HISS run on arsenic vacancy (V_As) in the vicinity of the Al2O3/In0.5Ga0.5As(110) interface, site 5.0 Å inside In0.5Ga0.5As from interface 1, where the upper (110) face of In0.5Ga0.5As meets Al2O3, with 2 Ga and 2 In nearest neighbours (remark: one site in one model; shallow levels aren't counted; includes a wider rearrangement of the stack) finished: stable charge with the Fermi level at the VBM of In0.5Ga0.5As = 1 e, stable charge with the Fermi level at the CBM of In0.5Ga0.5As = -1 e